a hexagonal RhSc6Te2(10-10) slab [#189] (Sc termination above Te) was studied in r²SCAN, where its vertical relaxation of surface scandium (negative towards the centre of the slab) equals -0.24 Å.

an orthorhombic In2PdCa(001) slab [#63] (In termination above CaPd) was studied in r²SCAN, where its vertical relaxation of surface indium (negative towards the centre of the slab) equals -0.05 Å.

Within r2SCAN+rVV10, a monoclinic Mo6AgTe6(001) slab [#12] (half a layer of Ag termination above Te) is found to have a vertical relaxation of surface silver (negative towards the centre of the slab) of -0.47 Å.

Within r2SCAN+rVV10, a tetragonal Bi4Y5Se(100) slab [#87] (half a layer of YSe termination above YBi) is found to have a vertical relaxation of surface yttrium (negative towards the centre of the slab) of -0.28 Å and a vertical relaxation of surface selenium (negative towards the centre of the slab) of -0.11 Å.

The (0001) surface of Ba3NiRu2O9 [P63/mmc] (ending in half a plane of Ni over BaO3) was studied in r2SCAN+U, where its vertical relaxation of surface nickel (negative towards the centre of the slab) equals -0.58 Å.

Within r2SCAN+rVV10, an orthorhombic BeCdTe2(010) slab [#26] (Te termination above Be) is found to have a vertical relaxation of surface tellurium (negative towards the centre of the slab) of 0.15 Å.

The (001) surface of Sc2FeGe2 [C2/m] (ending in Sc over Ge) was studied in r²SCAN, where its vertical relaxation of surface scandium (negative towards the centre of the slab) equals -0.09 Å.

The (110) surface of CuC4ONH7Cl [C2/m] (ending in O over H) was studied in r2SCAN+rVV10, where its vertical relaxation of surface oxygen (negative towards the centre of the slab) equals 0.02 Å.

The (100) surface of LiSCN [Pnma] (ending in S over C) was studied in r²SCAN, where its vertical relaxation of surface sulfur (negative towards the centre of the slab) equals 0.07 Å.

Within r²SCAN, the (10-1) surface of Na3BS3 [C2/c] (ending in Na over S) is found to have a vertical relaxation of surface sodium (negative towards the centre of the slab) of -0.08 Å.

The (101) surface of BaCu2S2 [I4/mmm] (ending in S over Cu) was studied in r²SCAN, where its vertical relaxation of surface sulfur (negative towards the centre of the slab) equals -0.06 Å.

Within r²SCAN, a tetragonal strontium trisulfide(101) slab [#113] (S termination above Sr) is found to have a vertical relaxation of surface sulfur (negative towards the centre of the slab) of 0.05 Å.

a hexagonal InNi3(10-11) slab [#194] (2 Ni termination above NiIn) was studied in r²SCAN, where its vertical relaxation of surface nickel (negative towards the centre of the slab) equals -0.22 Å.

Within r²SCAN, a cubic Rh6Ti2B(111) slab [#225] (TiRh3 termination above B) is found to have a vertical relaxation of surface titanium (negative towards the centre of the slab) of -0.17 Å and a vertical relaxation of surface rhodium (negative towards the centre of the slab) of -0.05 Å.

Within r²SCAN, an alpha-copper niobate(010) slab (half a layer of Cu termination above O, O, Nb, O, O, Nb, O, O and Cu) is found to have a vertical relaxation of surface copper (negative towards the centre of the slab) of -0.86 Å.

an α-VSr2O4(101) slab (half a layer of O termination above Sr) was studied in r²SCAN, where its vertical relaxation of surface oxygen (negative towards the centre of the slab) equals -0.01 Å.